{"formula": "gaseous TaCl3Br⁺", "case": "singlet, cation of: bromotrichlorotantalum", "xc": "ωB97X-D3(BJ)", "central atom–ligand distance d(Ta–Cl) [angstrom]": 2.203, "Ta–Br separation [angstrom]": 2.341, "bond angle ∠(Br–Ta–Cl) [degrees]": 109, "Cl-Ta-Cl bond angle (min.) [degrees]": 109, "maximum Cl–Ta–Cl valence angle [degrees]": 110}
{"formula": "orthorhombic AuCaCd", "sg": "Pnma", "case": "r2SCAN cell and atomic positions, with c > a > b", "xc": "r²SCAN+SOC + Boltzmann transport with a constant mean free path", "remark": "not checked against measurements", "relative resistivity change in a transverse magnetic field (orbital effect, averaged over three axes, B times mean free path of 100 T nm) [%]": 2.8, "relative resistivity change in a transverse magnetic field (orbital effect, averaged over three axes, B times mean free path of 1000 T nm) [%]": 57, "ordinary (orbital) longitudinal magnetoresistance averaged over three axes at a field–mean-free-path product of 100 T nm [%]": 0.81, "ordinary (orbital) longitudinal magnetoresistance averaged over three axes at a field–mean-free-path product of 1000 T nm [%]": 15}
{"formula": "Ru(0001) surface covered by a quarter monolayer of oxygen on hcp sites in a (2×2) pattern", "case": "reaction aniline → NHPh* + H* (by N-H scission, with the H going to the surface's O), 1.01 nm² surface unit cell", "xc": "r²SCAN+rVV10", "remark": "not checked against measurements", "E(adsorbed products) − E(separated reactants) [eV]": -1.05}
{"formula": "MoSi2", "sg": "I4/mmm", "case": "slip by 1/2[1-11] on (110), between atomic planes 2.33 Å apart, under 3% tensile strain along the plane's normal, counting the work against that constant stress", "xc": "RPBE on r²SCAN geometries", "remark": "not checked against measurements", "unstable stacking-fault energy, relaxed only along the normal [mJ/m²]": 1842}
{"formula": "the gas-phase dissociative ionization e⁻ + Mo(tBu)Cl5 → Mo(tBu)Cl4 + Cl⁺ + 2 e⁻", "xc": "ωB97M-V//ωB97X-D3(BJ)", "remark": "not checked against measurements; the neutral has a lower form", "0 K thermochemical limit for the reaction [eV]": 14.16}
{"formula": "β-gallium sesquioxide", "sg": "C2/m", "case": "Li(Ga)-Li(Ga), most favourable atomic arrangement for each defect charge", "xc": "DD-r²SCAN", "remark": "not checked against measurements", "lowest eigenvalue of the elastic dipole tensor in charge state 0 (positive for lattice expansion) [eV]": -5.9, "second-largest principal component of the elastic dipole tensor for charge state 0 (positive if the defect expands the lattice) [eV]": 5.0, "highest principal component of the elastic dipole tensor, P_max (charge state 0, positive for expansion of the host) [eV]": 20.1}
{"formula": "amorphous In-Ga-Zn oxide (In:Ga:Zn = 3:1:2)", "case": "O atom (bonded to 2 In and 2 Zn; 2.52 Å from the defect) at an O vacancy (charge +2; the missing O was bonded to 3 In and 1 Zn; nearest metals In at 2.4 Å, In at 2.5 Å, In at 2.6 Å, Zn at 2.8 Å and In at 3.5 Å)", "xc": "r2SCAN", "remark": "not checked against measurements; a learned potential made the glass; without the cell's charged background, about 0.2 eV higher per unit of positive charge; with the core hole its sign may differ", "initial-state ΔBE(O 1s) vs. the O mean in the defect-free film [eV]": 0.44, "O 1s binding energy shift in the initial-state approximation, relative to the same atom without the defect [eV]": 0.40}
{"formula": "gas-phase DI process e⁻ + Rh(SiH3)(CO)2 → 2e⁻ + Rh(CO)2⁺ + SiH3", "xc": "r²SCAN-D4//ωB97X-D3(BJ)", "remark": "not checked against measurements; a ground state's spin is unsure", "0 K thermochemical limit for the reaction [eV]": 10.78}
{"formula": "tetragonal lead(II) titanate", "sg": "P4mm", "case": "Co(Ti) center", "xc": "DD-RSH-CAM", "remark": "a charge may not be stable; this method missed its lab check on levels", "free-to-bound emission linewidth at room temperature (electron capture in charge state -1) [eV]": 0.81}
{"formula": "SiO2 on Si(111)", "case": "interstitial H (charge +1; 2.6 Å into the Si from the interface; nearest its centre are H at 0.0 Å, Si at 1.6 Å and Si at 1.6 Å) in a stack", "xc": "PBEsol on HSE06 geometries", "remark": "atoms' shifts narrowly missed their lab check; one small model of the interface", "defect-induced Si 2p BE shift without final-state effects (mean of 3 atoms 4.1 Å from the defect center) [eV]": 0.34}
{"formula": "Sc at the Σ5 (210)[001] symmetric tilt grain boundary of Ir (fcc)", "case": "solute in place of Ir, solute density per area 6.05 nm⁻²", "xc": "LAK + Landauer transport", "remark": "the same calculation in r2SCAN missed its lab check on pure metals' clean boundaries; may not be converged", "excess specific resistance relative to the clean boundary [fΩ m²]": 0.511, "RA [fΩ m²]": 0.996, "mean electron reflection probability [%]": 66.8, "area-normalised Landauer conductance, G/A [×10¹⁵ S/m²]": 0.6711}
{"formula": "amorphous 3:1:1 indium-gallium-zinc oxide", "case": "O atom (bonded to 3 In; 2.94 Å from the defect) at an O vacancy (charge +2; the missing O was bonded to 3 In; nearest metals In at 2.2 Å, In at 2.2 Å, In at 2.7 Å, In at 3.4 Å and In at 3.6 Å)", "xc": "LAK on r²SCAN geometries", "remark": "such values missed their lab check; a learned potential made the glass; includes a lasting rearrangement of the glass", "¹⁷O QCC (C_Q) [MHz]": 3.27}
{"formula": "defect complex of an oxygen vacancy and an added hydrogen atom near the a-Al2O3/a-InGaZnO4 heterointerface", "case": "2.4 Å deep in a-InGaZnO4, measured from interface 1", "xc": "TASK", "remark": "one site in one model; one charge is only metastable; the passivant doesn't stay bonded at the defect; a nearby site is lower; a lower state of another sort isn't counted; includes a wider rearrangement of the stack; its depth differs with its charge; the same calculation in HSE06 missed its lab check", "ε(+3/+2) − E_VBM, a-InGaZnO4 [eV]": 3.63}
{"formula": "one Y atom on free-standing graphene with a single C vacancy whose 3 rim atoms are replaced by N", "xc": "rev-vdW-DF2 on r²SCAN+rVV10 geometries", "remark": "the same calculation in r2SCAN+rVV10 missed its lab check", "binding energy at the most stable site, relative to the free atom (positive = bound) [eV]": 6.22, "relative energy of the deepest site (zero: adatom on pristine sheet) [eV]": -4.53}
{"formula": "cubic indium monophosphide", "sg": "F-43m", "case": "O(P) center, charge 0, spin 1/2, about Td symmetry, nucleus: P with 4 In at 2.56 Å, 7.23 Å from the atom with the most spin, mean of 12 alike, the lower in isotropic coupling's size of 2 such", "xc": "HSE06", "remark": "the isotropic part lacks core polarization", "isotropic ³¹P hyperfine coupling constant [MHz]": 3.15, "³¹P dipolar HFC A_dip (A∥ = A_iso + 2A_dip) [MHz]": 0.30}
{"formula": "monoclinic indium gallium zinc oxide", "sg": "P2/m", "case": "N(i) center, cation-ordered structure, total magnetic moment 0 μB for q = +5 and 1 μB for q = +4", "xc": "r2SCAN", "remark": "one charge is never the lowest (negative U); an unsure charge correction; one charge would lose its carrier to a band; from an extrapolated curve; such values missed their lab check", "Franck–Condon energy EFC in final charge state +5, from the ground-state geometry of initial charge state +4 [eV]": 1.41, "Huang–Rhys factor in charge state +5, starting from the geometry of charge state +4": 54}
{"formula": "pseudomorphic Pt/Pd(100)", "case": "1 ML coverage", "xc": "r²SCAN+rVV10", "remark": "the program warned about an electronic state; the slab's magnetism may be an artefact", "work function, φ [eV]": 5.82, "minimum first-layer–substrate Pd distance [angstrom]": 2.74, "first-layer Bader charge per atom [e]": -0.11, "absolute Hirshfeld spin moment per atom of the top layer [μ_B]": 0.43, "first moment of the top layer's d-projected DOS relative to EF [eV]": -2.12}
{"formula": "m-ZrO2(-111) hydroxylated with 4.5 bridging OH nm⁻²", "case": "reaction O-H* + Hf(NMe2)4 → O-Hf(NMe2)3* + HNMe2 (Hf(NMe2)4 = tetrakis(dimethylamido)hafnium) at a full inhibitor layer of butanal (bound by butanal + H* → C4H9O*; 3.0 per nm²), 1.33 nm² surface unit cell", "xc": "ωB97M-V//r²SCAN+rVV10", "remark": "not checked against measurements; an unconfirmed saddle", "saddle-point energy relative to the isolated reactants [eV]": 0.19, "activation barrier relative to the adsorbed state [eV]": 1.10, "TS energy on the inhibited surface relative to that on the uninhibited surface, each at its best site [eV]": 2.82}
{"formula": "amorphous In-Ga-Zn oxide (In:Ga:Zn = 1:1:4)", "case": "O atom (neighbours Zn at 2.01 Å (which has 4 O), In at 2.15 Å (5 O), In at 2.16 Å (6 O), Zn at 2.18 Å (5 O)), defect-free, quenched sample 2, 1 eV broadening, energy scale calibrated to ZnO's measured peak", "xc": "LAK with a full core hole on r²SCAN geometries", "remark": "not checked against measurements; a learned potential made the glass", "O K-edge absorption intensity at the top of peak 1 of 4 (as a cross section) [Mb]": 0.83, "O K-edge absorption cross section at the 2nd of 4 peaks [Mb]": 0.73, "O K-edge XAS peak height (absolute cross section, 3rd of 4 peaks) [Mb]": 0.60, "O K-edge XAS peak cross-section (peak 4 of 4) [Mb]": 0.38}
{"formula": "bare TiN(100)", "case": "ordered monolayer of the phosphonic acid C10H6F17O3P (R-PO(OH)2 → RPO3* + H2, R = 1H,1H,2H,2H-perfluorodecyl), 3.74 molecules per nm², 2 per cell", "xc": "optB88-vdW on rev-vdW-DF2 geometries", "remark": "not checked against measurements", "SAM formation energy per molecule vs the unfunctionalized surface and gas-phase precursor (negative if exothermic) [eV]": -4.36}
{"formula": "B–F bond cleavage in [B(OH)F2-F]⁻ by OH⁻ in aqueous solution", "case": "3 extra explicit H2O, [etchant] = 1 M, dissociative mechanism", "xc": "LC-ωPBE-D3(BJ)/SMD//B3LYP-D4", "remark": "this method missed its lab check; continuum solvation is poor at so high a charge", "overall free-energy barrier ΔG‡ (25 °C, largest climb from the reactants or any earlier minimum) [kJ/mol]": 93.0, "log₁₀(k_TST/s⁻¹) per bond (25 °C, [etchant] = 1 M)": -3.5}
{"formula": "one Fe atom on free-standing monolayer 1H-WSe2 with a vacancy of one W and three of its Se neighbours (cut from the upper face)", "case": "where it lands from above", "xc": "r²SCAN+rVV10", "electrons lost by Fe according to Bader charge analysis [e]": 0.56, "μ_Fe (Hirshfeld) [μ_B]": 2.63, "total magnetisation [μ_B]": 2, "d_min(Fe–Se) [angstrom]": 2.40, "d_min(Fe–W) [angstrom]": 2.58}
{"formula": "Sn-substituted Hf0.5Zr0.5O2 with the tetragonal P42/nmc structure and an Sn cation fraction of 6.25%", "case": "-2% biaxial strain relative to the polar phase's (001) plane, lowest-energy orientation for this phase, one Hf15Zr15Sn2O64 SQS cell", "xc": "r²SCAN+rVV10", "remark": "not checked against measurements; the tetragonal cell is distorted, and is tetragonal only on average", "average ion-clamped dielectric constant ε∞": 4.86}
{"formula": "monoclinic Al3N4Y", "sg": "Cm", "case": "Hf(Y) center, ordered phase of the alloy", "xc": "DD-RSH-CAM", "remark": "spin-orbit coupling matters here, and is left out; less sure for a partly filled d or f shell; this method missed its lab check", "donor level (1+/0) above Ev [eV]": 4.19, "donor level (1+/0) below Ec [eV]": 0.08}